Computed values

Compound & Case & Functional & Remark & ΔE$_{seg}$ of the lowest-energy segregation site vs. the most stable bulk Cu site (negative = favourable) [eV] \\
\hline
O at the Σ11 [1$\bar{1}$0] symmetric tilt grain boundary with (332) boundary plane in fcc Cu & GB solute coverage = 0.83 atoms nm⁻² & PBEsol & the same calculation in r2SCAN missed its lab check & -1.06 \\